Calculated properties

* delafossite YCuO2 in R-3m: LDA theoretical Eg^dir 2.737 eV
* C3Si5Ge8 in #160: LDA near-Fermi-level density of states (DOS, window half-width ≈ 0.4 eV) 0.072 states/eV per atom